Simulation summary

Task: estimate the rev-vdW-DF2 result for cyclo[C(CH3)(SiH2)CHCHCHCH] adsorbed on Sc/Si-terminated ScSi(010) (axes c < a < b) (remark: the program warned about an electronic state).
Answer: shortest interfacial Si–Sc bond, adsorbate Si to surface Sc 2.79 angstrom, shortest interfacial H–Sc bond, adsorbate H to surface Sc 2.08 angstrom, shortest interfacial C–Sc bond, adsorbate C to surface Sc 2.61 angstrom, max. C-C bond length (adsorbate) 1.56 angstrom, C–Si bond length in the adsorbate 1.99 angstrom and maximum Si-H bond length within the adsorbate 1.57 angstrom